Calculated properties

CH3CH2I adsorbed on Co(0001) | r2SCAN+rVV10//rev-vdW-DF2 (remark: the same calculation in rev-vdW-DF2 missed its lab check) | Ead (negative = bound) -1.20 eV | formation energy referenced to gas-phase CH4, HI and H2 0.18 eV
CH3NCH2 on the Ni/Si-terminated (111) surface of NiSi | RPBE//rev-vdW-DF2 (remark: the same calculation in rev-vdW-DF2 missed its lab check) | Ead (negative = bound) -1.48 eV | formation energy referenced to gas-phase CH4, NH3 and H2 1.84 eV
SiH(NMe2)3 adsorbed on Si(111), with one H on each top Si atom, molecular adsorption, coverage 0.87 nm⁻² | RPBE-D3//r2SCAN+rVV10 (remark: not checked against measurements) | energy of adsorption, negative when adsorption is favorable -0.48 eV
Hf(NMe2)4 adsorbed on β-Si3N4(0001) with 6.0 OH and 6.0 NH per nm², molecular adsorption, coverage 0.67 nm⁻² | HSE06-D3//r2SCAN+rVV10 (remark: not checked against measurements; the surface is metastable, as it has a lower form; at best metastable, as a reacted form is lower in r2SCAN+rVV10) | energy of adsorption, negative when adsorption is favorable -1.03 eV
SiH4 adsorbed on Cl-precovered Rh(111) with 6.0 Cl atoms per nm², simulation cell of 1.01 nm² in the surface plane | RPBE//rev-vdW-DF2 (remark: the same calculation in rev-vdW-DF2 missed its lab check on clean surfaces; a pose with a barely broken bond is lower; an adsorbed state may be short-lived; it may split as it lands) | Ead (negative = bound) -0.53 eV
SiO adsorbed on Al/Sc-terminated Al3Sc(111) | r2SCAN+rVV10//rev-vdW-DF2 (remark: the same calculation in rev-vdW-DF2 missed its lab check) | Ead (negative = bound) -2.96 eV | formation energy referenced to gas-phase H2O, SiH4 and H2 -1.21 eV
HfCl4 adsorbed on amorphous Al2O3 with 7.2 OH per nm², coverage 0.90 per nm², intact | r2SCAN+rVV10 (remark: not checked against measurements; one small patch, and a learned potential made the glass; the surface is metastable, as it has a lower form; a bond of the surface opens) | energy of adsorption, negative when adsorption is favorable -2.61 eV
AlMe2Cl adsorbed on graphite(0001), molecular adsorption, coverage 0.77 nm⁻² | rev-vdW-DF2//r2SCAN+rVV10 (remark: not checked against measurements; counts from the monomer, though the vapour can be largely dimers) | energy of adsorption, negative when adsorption is favorable -0.52 eV
SiH3OCH(CH2N(CH3)2)(CH3)(ads) on Cu(111) | r2SCAN+rVV10//rev-vdW-DF2 (remark: the same calculation in rev-vdW-DF2 missed its lab check; some starts fell apart, so it may be short-lived) | Ead (negative = bound) -0.77 eV | E_form relative to CH4, NH3, H2O, SiH4 and H2 gases 3.59 eV
AlMe3 adsorbed on hydroxylated monoclinic HfO2(-111), with 2.3 terminal OH, 2.3 bridging OH and 2.3 H2O per nm², coverage 0.76 per nm², intact | RPBE-D3//r2SCAN+rVV10 (remark: not checked against measurements; counts from the monomer, though the vapour can be largely dimers; a bond of the surface opens) | energy of adsorption, negative when adsorption is favorable -1.28 eV
PhSH adsorbed on amorphous SiO2 with 2.1 OSiMe3 and 2.1 OH per nm², coverage 0.69 per nm², intact | ωB97M-V//r2SCAN+rVV10 (remark: not checked against measurements; one small patch, and a learned potential made the glass) | energy of adsorption, negative when adsorption is favorable -0.66 eV
N2O adsorption on isolated single-layer h-BN without a substrate, molecular adsorption, coverage 0.74 nm⁻² | RPBE-D3//r2SCAN+rVV10 (remark: not checked against measurements) | energy of adsorption, negative when adsorption is favorable -0.15 eV
tmeda adsorbed on Co/Si-terminated CoSi(100) precovered with 15.4 Si per nm², 1.56 nm² cell, tmeda: tetramethylethylenediamine | rev-vdW-DF2 (remark: this method missed its lab check on clean surfaces; the surface itself rearranges; an adsorbed state may be short-lived; the layer is metastable) | Ead (negative = bound) -1.21 eV
SiMe2(NMe2)2 adsorbed on bare bixbyite Y2O3(111), molecular adsorption, coverage 0.52 nm⁻² | RPBE-D3//r2SCAN+rVV10 (remark: not checked against measurements) | energy of adsorption, negative when adsorption is favorable -1.47 eV
[CH3][N]1[SiH]2[N]([CH3])[C]12[CH3] adsorbed on Ir(111) | rev-vdW-DF2 (remark: this method missed its lab check; a pose with a barely broken bond is lower; some starts fell apart, so it may be short-lived) | Ead (negative = bound) -3.98 eV | energy of formation from CH4(g), NH3(g), SiH4(g) and H2(g) 1.39 eV
SiCl4 adsorbed on the clean m-ZrO2(001) surface, molecular adsorption, coverage 0.93 nm⁻² | r2SCAN+rVV10 in VASP (remark: not checked against measurements; the surface is metastable, as it has a lower form; at best metastable, as a reacted form is lower in r2SCAN+rVV10) | energy of adsorption, negative when adsorption is favorable -1.75 eV